monoclinic KMgAgSe2 (P2/c) by MGGAC (remark: doubtful) → electron effective mass 0.37 mₑ
MnFe2F8 (I-42m), (101) surface, 8.7 Å film by DFT-PBEsol (remark: not the ground state; doubtful: the result may have an error that comes from the set-up or the analysis) → largest single-site spin moment (m_max) 3.758 Bohr magnetons
hexagonal CuCNS (P63mc), point defect Rh_Cu, 25% Rh substitution by TM (remark: doubtful) → M_tot per cell 0.406 Bohr magnetons, largest single-site spin moment (m_max) 0.302 Bohr magnetons
monoclinic Ba3Pb5Si4O16 (Pm) by DFT-PBEsol (remark: doubtful: the cell and its end members may not have kept one structure) → formation energy referenced to the Pnma phases of Ba2SiO4 and Pb2SiO4 -15.89 meV/atom
tetragonal Ba4Zr3O10 (I4/mmm), point defect Cs_Ba (9-fold site), 1/8 substitution by DFT-PBEsol → M_tot per cell 1 Bohr magnetons, largest single-site spin moment (m_max) 0.242 Bohr magnetons
CaCuO2 (Cmmm), (110) surface, 8.1 Å film by HISS → calculated bandgap 0.00 eV [experiment: bulk CaCuO2 (P4/mmm): band gap 1.5 eV]
tetragonal SrLaAs2O8 (I-4), point defect Sn_As (site 1 of 2), 1/4 substitution by OFR2 (remark: doubtful: it includes the strain energy of another functional's geometry) → energy of substitution 1.98 eV
TaNb2, (001) film, about 10 Å thick, with Hf for the outermost Nb by DFT-PBEsol → electron work function 3.56 eV